First-principles data

When a neutral Ir vacancy (V<sub>Ir</sub>) (site 1 of 3) in ordered IrGa<sub>0.2</sub>Al<sub>0.8</sub> (P4/mmm) (40 atoms per supercell) is calculated with DFT (PBEsol), the average DOS within approximately ±0.4 eV of the Fermi level is 0.257 states/eV per atom. We ran HSE06+D3(BJ) on Ga incorporated on the In sublattice (Ga<sub>In</sub>) (site 1 of 2) in indium telluride (In<sub>3</sub>Te<sub>4</sub>) (R-3m) (1-in-12 replacement) and found that its average DOS within approximately ±0.4 eV of the Fermi level is 0.184 states/eV per atom. We ran HSE06+D3(BJ) on Ta incorporated on the Nb sublattice (Ta<sub>Nb</sub>) in niobium rhenium sulfide (NbReS<sub>4</sub>) (P-1) (1-in-6 replacement) (remark: doubtful: the cells may differ in a second way, such as a distortion that only some of them made, so their differences needn't come from the stated change) and found that its average DOS within approximately ±0.4 eV of the Fermi level is 0.135 states/eV per atom. We ran r2SCAN+SOC on aluminum titanium carbide (Al<sub>4</sub>Ti<sub>3</sub>C<sub>6</sub>) (R-3m) and found that its average DOS within approximately ±0.4 eV of the Fermi level is 0.154 states/eV per atom.